r2SCAN ΔSCF on r2SCAN+rVV10 geometries gives a C atom (bonded to 3 H and C; one of 4 alike) of intact adsorbed SiH3(NiPr2) on dehydrated a-SiO$_{2}$ surface carrying free OH groups (1.4 per nm²) alongside strained, exposed Si atoms (adsorbed at an areal density of 0.69/nm²) (remark: not checked against measurements; one small patch, and a learned potential made the glass; the surface is metastable, as it has a lower form; at best metastable, as a reacted form is lower) a core-level C 1s binding-energy shift (relative to C bonded to 3 H and C in gaseous SiH3(NiPr2)) of 0.22 eV, an initial-state part of the C 1s shift (relative to C bonded to 3 H and C in gaseous SiH3(NiPr2)) of 1.03 eV and a final-state (screening) part of the C 1s shift (relative to C bonded to 3 H and C in gaseous SiH3(NiPr2)) of -0.81 eV.
r2SCAN ΔSCF on r2SCAN+rVV10 geometries predicts that a C atom (in C3H8N; bonded to 3 H and N) of the adsorbed product of the step Hf(NEtMe)4 → Hf(NEtMe)3* + NEtMe* on pristine ($\bar{1}$11) facet of m-HfO$_{2}$ (adsorbed at an areal density of 0.76/nm²) (remark: not checked against measurements; the product may have lower forms) has a core-level C 1s binding-energy shift (relative to C bonded to 3 H and N in gaseous Hf(NEtMe)4) of -0.64 eV, an initial-state part of the C 1s shift (relative to C bonded to 3 H and N in gaseous Hf(NEtMe)4) of 0.41 eV and a final-state (screening) part of the C 1s shift (relative to C bonded to 3 H and N in gaseous Hf(NEtMe)4) of -1.05 eV.